Simulation summary

According to r2SCAN+rVV10, a neutral aluminum vacancy (next to 10 Al and 4 Cr) in orthorhombic CrAl2 [Cmcm] (supercell of 48 atoms) has a density of states N(E) averaged over approximately EF ± 0.4 eV of 0.326 states/eV per atom, a degree of spin polarisation around EF of -0.44 %, a net spin magnetic moment per cell of 0.167 μ_B and a maximum atom-resolved spin moment of 2.577 μ_B.

According to GGA-PBEsol, Pt substituting for Ru in Ru3Rh [P63/mmc] (1 in 18) has a density of states N(E) averaged over approximately EF ± 0.4 eV of 0.941 states/eV per atom.